Calculated properties

1. TiYP (P4/nmm, No. 129): r2SCAN number of electrons outside the atoms per formula unit 0.02
2. AmK2P4O12 (I-4, No. 82): r2SCAN energy offset ΔE to the next same-spin valence band 0.03 eV
3. Zn5Pd4Mg (P4/mmm, No. 123): r2SCAN electronic DOS at the Fermi energy 0.30 per eV per atom
4. TiHfMn2O6 (R3, No. 146): HSE06 calculated VBM–CBM gap 3.57 eV
5. Cs2Sb4O11 (C2/m, No. 12): HSE06 calculated VBM–CBM gap 3.80 eV
6. SnU2Na2Se6 (C2/m, No. 12): r2SCAN+rVV10 absolute local spin moment on U including SOC 1.90 μB, net spin moment μ_S from a spin-orbit calculation 3.78 μB per formula unit
7. KHCO2 (Cmcm, No. 63): r2SCAN H–C nearest-neighbor distance 1.11 angstrom, C–O nearest-neighbor distance 1.26 angstrom, K–O nearest-neighbor distance 2.81 angstrom
8. Cu3BiBa2O6 (P4/mmm, No. 123): r2SCAN cell volume per atom 15.1 Å³ per atom
9. Ca3Mg2Ni7 (R-3m): r2SCAN plasma frequency 2.65 eV, rms Fermi velocity ⟨v_F²⟩^(1/2) 2.41 ×10⁵ m/s, resistivity–mean free path product (ρλ) 17.9 ×10⁻¹⁶ Ω m², smallest intraband plasma frequency 2.32 eV, maximum plasma frequency 2.80 eV, figure of merit ρλ along the optimal transport axis 15.9 ×10⁻¹⁶ Ω m²
10. Sb2Se (Cmm2): r2SCAN+rVV10 average net Bader charge per Sb atom 0.31 e, average net Bader charge per Se atom -0.62 e
11. V2TaAg2S6 (P-1, No. 2): r2SCAN average net Bader charge per Ag atom 0.46 e, average net Bader charge per Ta atom 2.19 e, average net Bader charge per V atom 1.46 e, average net Bader charge per S atom -1.01 e
12. Na3YbTa4O12 (Pm): r2SCAN Ta–O nearest-neighbor distance 1.97 angstrom, Na–O nearest-neighbor distance 2.38 angstrom, Yb–O nearest-neighbor distance 2.38 angstrom